Calculated properties

- LiInP2Se6 (space group C2): HSE06+D3 net magnetization 0.00 μB per atom
- Ti3CuS (space group Cmcm): DFT (r2SCAN) (remark: the magnetic order is undecided) net magnetization 0.00 μB per atom
- Ba8Mn8O23 (space group Amm2): r2SCAN+U net magnetization 0.00 μB per atom
- ordered BaHf0.5Ti0.5O3 (space group P4mm): r2SCAN+rVV10 net magnetization 0.00 μB per atom
- Mn3B (space group Cmcm): DFT (r2SCAN) net magnetization 0.00 μB per atom
- Sc3Pd2Hg3 (space group P-62m): DFT (r2SCAN) net magnetization 0.00 μB per atom
- Rb16Li7AuAl8H48 (space group C2/m): r2SCANh net magnetization 0.00 μB per atom
- Sr4MoO6 (space group R-3c): r2SCAN+rVV10 net magnetization 0.00 μB per atom
- Zr6ZnIn5 (space group Cmmm): DFT (r2SCAN) net magnetization 0.00 μB per atom
- Ni4SiP (space group Pnma): DFT (r2SCAN) net magnetization 0.00 μB per atom
- W3Te2 (space group I4/mmm): optB86b-vdW net magnetization 0.00 μB per atom
- Ba4ZnO (space group C2/m): DFT (r2SCAN) net magnetization 0.00 μB per atom